[r2SCAN] Al2Fe3Ti3 (space group R-3m, No. 166): shear modulus = 75 GPa, Young's modulus = 187 GPa